First-principles data

optB88-vdW predicts that the neutral Ga self-interstitial in platinum gallium oxide Pt3GaO8 (space group #166) (24-atom cell, from the pure elements) (remark: doubtful: it includes the strain energy of another functional's geometry) has an E_form of -2.4 eV.
DFT-PBEsol gives Ti2Sn intermetallic (space group #194) (remark: doubtful) a density of states within about 0.2 eV of the Fermi energy of 0.566 states/eV per atom.
HISS predicts that a (001) slab of YNiZn3 intermetallic (space group #11) (13.0 Å film) has a density of states within about 0.2 eV of the Fermi energy of 0.498 states/eV per atom.
GW (G0W0@r2SCAN) predicts that a neutral Ta monovacancy in calcium tantalum oxide CaTa2O6 (space group #12) (36-atom cell) has a theoretical largest E_g near the Fermi energy of 3.135 eV and a theoretical occupied-unoccupied gap of 1.637 eV. In experiments on undoped CaTa2O6 (phase not stated), the band gap is 4.0 eV.
PET-OMAD-S (machine-learned potential) predicts that ordered Ba0.5Sr0.5ZnSn(11-20) surface (space group #164) (6.9 Å film) has a surface energy σ of 0.8 J/m2.
DFT-HSE06 gives Ni1 O3 Se1(100) surface (space group #62) (11.7 Å film) (remark: not the ground state) a largest single-site spin moment (m_max) of 1.775 μB.
DFT-r2SCAN predicts that ordered Hg0.5Zn0.5Se0.5Te0.5(11-20) surface (space group #156) (10.7 Å film) has a mean nearest-neighbour distance of 2.580 angstrom, a separation of the film's two opposite outermost atomic planes of 9.753 angstrom and a minimum interatomic distance of 2.400 angstrom.
DFT-r2SCAN predicts that a (100) slab of BaCa3Pd intermetallic (space group #107) (8.6 Å film) has a mean nearest-neighbour distance of 2.863 angstrom, a separation of the film's two opposite outermost atomic planes of 6.433 angstrom and a minimum interatomic distance of 2.780 angstrom.